hexagonal Zr5TlB8Bi in P-6m2 / r2SCAN+rVV10 / density: 7.96 g/cm³ / energy above competing phases: 46 meV/atom / cohesive energy: 6.57 eV/atom / states at Fermi level: 0.19 per eV per atom
cubic intermetallic CaLaNi4 in F-43m / r2SCAN / net moment: 0.00 μB/atom
orthorhombic BeGa2O4 (beryllium gallium oxide) in Pnma, hydrogen interstitial / the study of a defect in DD-RSH-CAM (with r2SCAN+rVV10's lattice and size correction) / interstitial hydrogen's donor level below the conduction-band bottom, by DD-RSH-CAM: 0.90 eV / defect's acceptor level by DD-RSH-CAM, above the valence-band top: 6.13 eV / defect's deepest level by DD-RSH-CAM, from the nearer band edge: 0.90 eV / formation energy of interstitial H⁺ at the valence-band top, from H2 gas, by DD-RSH-CAM: -3.04 eV
rhombohedral SrMgTe2 (strontium magnesium telluride) in R-3m / r2SCAN / electronic permittivity by r2SCAN: 6.35
cubic Tb2CdS4 (terbium cadmium sulfide) in Fd-3m, (111) surface / r2SCAN / surface energy: 0.75 J/m2
cubic Y3SbO6 in I2_13 / HSE06 / energy of formation: -3.03 eV/atom
triclinic TlLa3Mo6O24 (thallium lanthanum molybdenum oxide) in P1 / r2SCANh / net moment: 0.00 μB/atom
orthorhombic TaWTcC2N in Amm2 / r2SCAN / density: 13.41 g/cm³ / energy above competing phases: 89 meV/atom / cohesive energy: 7.48 eV/atom / states at Fermi level: 0.28 per eV per atom
trigonal NaTh2Ga2Ge2N2 in P-3m1 / r2SCAN+rVV10 / volume: 20.2 Å³/atom
orthorhombic Ca2PtO4 (calcium platinum oxide) in Pbam / r2SCAN / energy of formation: -2.21 eV/atom
Ru2Ir2Si3As in P21/c / r2SCAN / shear modulus: 119 GPa / Young's modulus: 304 GPa
rhombohedral BaMg6Al6Ti2O20 in R-3 / r2SCANh / net moment: 0.00 μB/atom